PBEsol gives a (110) film of ScY2Mg (about 7 Å thick, with Cd for the outermost Mg) a nearest-neighbor distance averaged over all atoms of 3.144 angstrom, a thickness excluding van der Waals radii of 4.890 angstrom and a first-neighbor distance from a substitutional site to the film's host atoms of 3.110 angstrom.
r²SCAN predicts that a (100) slab of MoTa7 (No. 139) (4.6 Å film) has a nearest-neighbor distance averaged over all atoms of 2.654 angstrom, a slab thickness between the outermost nuclei of 2.402 angstrom and a minimum atomic pair distance r_min of 2.578 angstrom.
r²SCAN predicts that a (110) slab of CoSc5 (No. 12) (12.4 Å film) has a nearest-neighbor distance averaged over all atoms of 2.604 angstrom, a slab thickness between the outermost nuclei of 11.53 angstrom and a minimum atomic pair distance r_min of 2.185 angstrom.
PBEsol gives a (11-20) film of GaPt2Mg4Ge (about 11 Å thick (on the ordered crystal's own axes), with Cd for the outermost Mg) a nearest-neighbor distance averaged over all atoms of 2.622 angstrom, a thickness excluding van der Waals radii of 9.334 angstrom and a first-neighbor distance from a substitutional site to the film's host atoms of 2.804 angstrom.
r²SCAN gives a (001) slab of CaSr6Ba2 (No. 12) (11.9 Å film) a nearest-neighbor distance averaged over all atoms of 4.152 angstrom, a slab thickness between the outermost nuclei of 10.99 angstrom and a minimum atomic pair distance r_min of 4.016 angstrom.
r²SCAN predicts that a (110) slab of Mo2NbTi (No. 225) (8.9 Å film) has a nearest-neighbor distance averaged over all atoms of 2.682 angstrom, a slab thickness between the outermost nuclei of 6.641 angstrom and a minimum atomic pair distance r_min of 2.646 angstrom.
r²SCAN predicts that a (001) slab of WV3 (No. 63) (6.4 Å film) has a nearest-neighbor distance averaged over all atoms of 2.574 angstrom, a slab thickness between the outermost nuclei of 4.243 angstrom and a minimum atomic pair distance r_min of 2.557 angstrom.
HSE06 gives the (110) surface of Mg5ZnO6 (P-4m2) (11.9 Å film) a nearest-neighbor distance averaged over all atoms of 1.914 angstrom, a slab thickness between the outermost nuclei of 9.832 angstrom and a minimum atomic pair distance r_min of 1.819 angstrom.